r2SCAN predicts that $\mathrm{V_{Ti}}^{0}$ (site 2 of 3) in Ga$_{2}$Ti$_{5}$N$_{3}$ [R$\bar{3}$m] (40-atom cell, from the pure elements) has a formation energy E$_{f}$ of 3.33 eV. r2SCAN predicts that $\mathrm{O_{i}}^{0}$ in Ti$_{10}$Si$_{7}$ [P$\bar{3}$1m] (34-atom cell, Si-rich) has a formation energy E$_{f}$ of -4.40 eV.